Simulation summary

Task: estimate the ωB97M-V/SMD//B3LYP-D4 result for the aqueous cleavage of the Si-Si bond of Si(SiH3)2(OH)-SiH3 (a cluster model of silicon) by HF2⁻ (3 further explicit waters, etchant at 1 mol/L, associative path) (remark: this method missed its lab check; the change with temperature is unreliable; rough, as its top isn't a saddle).
Answer: largest free energy barrier at 80 °C measured from the reactants or any preceding minimum 84.7 kJ/mol and log10 of the reaction rate per bond in 1/s from the Eyring equation at 80 °C with 1 M etchant 0.3

Q: What does ωB97X-D3(BJ) give for gaseous Ni(CO)(N2)⁻ (doublet, anion of: carbonyl(dinitrogen)nickel)?
A: The Ni–C distance is 1.702 Å, the Ni–N distance (center to ligand) is 1.795 Å and the angle C-Ni-N is 180 °.